First-principles data

Lu2RhCuGe4 (Amm2) (-3% uniaxial strain along [010], other dimensions held) was studied in DFT-r2SCAN, where its mean distance to the nearest neighbour equals 2.515 Å, its shortest distance from Lu to its first shell of neighbours equals 2.977 Å and its longest distance from Lu to its first shell of neighbours equals 3.450 Å.
trigonal Ga2BN2Sb (P3m1, #156) (on the lattice of Al2BN2Sb) was studied in r²SCAN+rVV10, where its mean distance to the nearest neighbour equals 1.916 Å and its mean distance from the Ga site to its first shell of neighbours equals 1.930 Å.
fluorite-type PtAl2 (Fm-3m, #225) (+2% uniaxial strain along [111], other dimensions held) was studied in DFT-r2SCAN, where its mean distance to the nearest neighbour equals 2.567 Å, its shortest distance from Pt to its first shell of neighbours equals 2.567 Å and its longest distance from Pt to its first shell of neighbours equals 2.588 Å.
Ta3Al4 (I4/mmm) (on the lattice of Mo3Al4) was studied in DFT-r2SCAN, where its mean distance to the nearest neighbour equals 2.666 Å and its mean distance from the Ta site to its 14 nearest neighbours equals 2.887 Å.